Calculated properties

tetragonal B2CTe (I-42d, tetragonal); MN12-L; direction-averaged hole mass mh (harmonic mean) 0.364 m_e
trigonal Cd6S5Se (P3m1, trigonal); mBJ; direction-averaged hole mass mh (harmonic mean) 0.627 m_e
orthorhombic BeCdPo2 (Pmn21, orthorhombic); DFT (r2SCAN) (remark: doubtful: two programs disagree under PBEsol); direction-averaged hole mass mh (harmonic mean) 0.129 m_e
orthorhombic distrontium titanate (Pbam, orthorhombic); DFT-PBEsol; direction-averaged hole mass mh (harmonic mean) 1.137 m_e; Hill-averaged shear modulus GH 63.87 GPa; polycrystalline Young's modulus (Hill) 163.2 GPa; isotropic Poisson ratio (VRH) 0.278; longitudinal sound speed in the polycrystalline material 6.416 km s⁻¹